DFT results

surface decomposition of Ti(C2H5)Br3* to Ti(C2H4)Br3* + H* on the Al termination of Al3Ti(110) / harmonic transition-state theory on RPBE//rev-vdW-DF2 / log10 of the forward rate constant in s⁻¹ at 200 °C: -3.0 / log10 of the forward rate constant in s⁻¹ at 300 °C: -0.3 / log10 of the forward rate constant in s⁻¹ at 400 °C: 1.6 / log10 of the reverse rate constant in s⁻¹ at 300 °C, per site at unit coverages: 3.6